Simulation summary

Q: What does r²SCAN+rVV10 give for one N2 molecule in amorphous Al2O3 (at one cell's lowest site, centred 2.16 Å from the nearest atom of the undisturbed glass, closest contact N to O 2.36 Å, at rest) (remark: a learned potential made the glass; for the intact gas, which may also react with the glass)?
A: The harmonic wavenumber of the guest with the glass held still (highest mode) is 2470 cm-1, the harmonic wavenumber of the guest with the glass held still (2nd highest mode) is 300 cm-1, the harmonic wavenumber of the guest with the glass held still (3rd highest mode) is 260 cm-1, the harmonic wavenumber of the guest with the glass held still (4th highest mode) is 190 cm-1, the harmonic wavenumber of the guest with the glass held still (5th highest mode) is 160 cm-1 and the harmonic wavenumber of the guest with the glass held still (6th highest mode) is 50 cm-1.

Q: What does DD-r²SCAN give for a Zn-for-Cu substitution in cuprite (red copper oxide) (in its lowest form at each charge) (remark: not checked against measurements)?
A: The relaxation volume (charge 0) is 2.3 Å³.

Task: estimate the ωB97M-V/SMD//B3LYP-D4 result for the second transition state in the aqueous cleavage of the In-N bond of [In(OH)3-NH2]⁻ (a cluster model of InN in an alkali) by H3PO4 (3 further explicit waters, etchant at 1 mol/L, a path on which the metal first binds the new group; at this point: In-N breaks).
Answer: In-N Wiberg bond order (bond to the leaving group) 0.09, intrinsic atomic orbital charge on the central In 1.56 e and intrinsic atomic orbital charge on the leaving N -0.84 e

Task: estimate the r2SCAN result for a Zn atom (bonded to 4 O; 3.48 Å from the defect) at an O vacancy holding two H (charge +2; as one H on metal and a hydroxyl; the missing O was bonded to 2 Ga and 1 Zn; nearest metals Ga at 2.0 Å, Zn at 2.1 Å, Ga at 2.5 Å, Ga at 3.1 Å and In at 3.4 Å) in InGaZnO4 (amorphous) (remark: such values missed their lab check; a learned potential made the glass).
Answer: quadrupole coupling C_Q of ⁶⁷Zn 14.9 MHz and field-gradient asymmetry η 0.35

Task: estimate the r²SCAN+rVV10 result for the reaction C4H12NOSi* + H* → C4H13NOSi at a full inhibitor layer of bis(dimethylamino)dimethylsilane (bound by SiMe2(NMe2)2 + H* → SiC4H12N* + C2H7N; 2.0 per nm²) on a-TiO2 (4.1 OH/nm²) (1.46 nm² cell) (remark: one patch of a glass that a learned potential made).
Answer: Bader charge of the reacting Ti atom at the transition state 2.31 e, Bader charge of the reacting H atom at the transition state 0.66 e and Bader charge of the reacting N atom at the transition state -1.45 e

Q: What does PBE0-D3(BJ) on r²SCAN+rVV10 geometries give for the reaction Si-N + HCl → Si-Cl + H-N of one molecule with one Si-N bond in amorphous phase of Si3N4 (at one 1.65 Å bond picked for a low transition state, with the attacked Si bonded to 4 N, and the leaving N to 3 Si at angles of 118° and 132° to the bond) (remark: a learned potential made the glass; the molecule falls apart with no barrier; the attacked bond doesn't fully break)?
A: The theoretical gap of the cell at Γ (in the product) is 4.93 eV.

Task: estimate the r²SCAN+rVV10//rev-vdW-DF2 result for the elementary step cyclo[CH2CH2CH2CH2CH]* → cyclo[CH2CH2CH2CHCH]* + H* on the Ir(111) surface (remark: the same calculation in rev-vdW-DF2 missed its lab check).
Answer: activation barrier from the adsorbed reactant 0.27 eV

Task: estimate the HSE06 on r²SCAN geometries result for a Ga atom (neighbours O at 1.83, 1.85, 1.95 and 1.96 Å; nearest metal Zn at 2.91 Å; 7.13 Å from the defect) at an O vacancy holding one H (charge 0; as H on metal; the missing O was bonded to 2 Ga and 1 Zn; nearest metals Ga at 1.9 Å, Zn at 1.9 Å, Ga at 2.5 Å, Ga at 3.2 Å and In at 3.4 Å) in amorphous mixed oxide of indium, gallium and zinc in the atomic proportions 1:3:2 (remark: not checked against measurements; a learned potential made the glass; this method's Ga and In couplings were 30 to 70% too small in two measured radicals; the isotropic part lacks core polarization; this form is never the stable one in HSE06).
Answer: isotropic ⁶⁹Ga hyperfine coupling 40.2 MHz, principal ⁶⁹Ga hyperfine value (smallest in size) 38.7 MHz, principal ⁶⁹Ga hyperfine value (middle in size) 38.9 MHz and principal ⁶⁹Ga hyperfine value (largest in size) 43.0 MHz

Task: estimate the transition-state theory on r²SCAN+rVV10 result for the reaction GaCl3(g) → GaCl2* + Cl* (dissociative adsorption; GaCl2 goes to the Ga atom and Cl to the As atom) at a threefold atom at the trench's edge and the dimer atom that it bears (bare Ga and bare As) on clean GaAs(001)(2×4)-β2 (2.55 nm² cell) (remark: this method missed its lab check on barriers; one fragment hasn't reached its own site).
Answer: log10 of the rate of crossing the barrier in s⁻¹ (from the gas at 1 Torr, per free site, 550 °C) 0.1, log10 of the rate of crossing the barrier in s⁻¹ (from the gas at 1 Torr, per free site, 700 °C) 0.4, log10 of the rate constant of crossing the barrier in s⁻¹ (from the adsorbed state, 400 °C) -0.5, log10 of the rate constant of crossing the barrier in s⁻¹ (from the adsorbed state, 550 °C) 2.0 and log10 of the rate constant of crossing the barrier in s⁻¹ (from the adsorbed state, 700 °C) 3.8

Q: What does r²SCAN+rVV10 give for a surface Mo atom (bonded to 10 Mo, and to Si of the adsorbate; level with the adsorbate-free surface's top heavy atom) beside reacted SiH2Cl2 (split into SiH2 (on Mo) and 2 × Cl (on Mo)) on clean Mo(110) (coverage 0.89 per nm²) (remark: other products may be lower)?
A: The shortest bond length Mo-Mo is 2.61 Å, the longest bond length Mo-Mo is 3.27 Å and the bond length Mo-Si (to the adsorbate) is 2.47 Å.

Q: What does r2SCAN give for C_Si at the 90° Shockley partial in Si (elemental silicon) (space group Fd-3m) (Burgers vector 1/6⟨112⟩, line along ⟨110⟩, glide plane (111), core structure: glide set, with the double-period reconstruction, one defect per 15.4 Å of line) (remark: this method missed its lab check)?
A: The binding energy to the dislocation (positive if they attract, charge 0) is 0.90 eV.

Q: What does r²SCAN+rVV10 on rescaled rev-vdW-DF2 geometries give for In_Al in RuAl(100) (Al termination, depth 5.8 Å) (remark: the same calculation in rev-vdW-DF2 missed its lab check on pure metals)?
A: The substitution energy (In taken from gaseous InH3 minus 3/2 H2, Al returned to solid Al) is 0.05 eV.